With r²SCAN, we obtain for Ir4CaLiGe4 (space group P4/mmm, No. 123) a lowest E_f (antisite pair) of -0.15 eV.
With r²SCAN, we obtain for Pd4SiAs (space group Pnma, No. 62) a lowest E_f (antisite pair) of 0.48 eV.
With HSE06, we obtain for GaBe2CuS4 (space group I-42m, No. 121) a lowest E_f (antisite pair) of 0.23 eV.
With r²SCAN, we obtain for CuGe2Sb3 (space group Cc, No. 9) a lowest E_f (antisite pair) of 0.30 eV.
Calculations on VCu3Se3S (space group R3m, No. 160) (elements: metals) with r²SCAN yield a lowest E_f (antisite pair) of 2.59 eV.
With r²SCAN, we obtain for Sr2Zn2In (space group C2/c) a lowest E_f (antisite pair) of 0.42 eV.
With r²SCAN, we obtain for ZnRbP (space group P63/mmc, No. 194) a lowest E_f (antisite pair) of 3.86 eV.
With r²SCAN, we obtain for MoGeSi (space group P4/nmm, No. 129) (elements: metals) a lowest E_f (antisite pair) of 0.18 eV.